1. low-density a-InGaZnO<sub>4</sub> (ρ = 5.24 g/cm³), Ga atom (bonded to 4 O at 1.81 to 1.85 Å), pristine structure from quench run 1: HSE06 on r2SCAN geometries (remark: such values missed their lab check; a learned potential made the glass) quadrupole coupling C_Q of ⁷¹Ga 13.8 MHz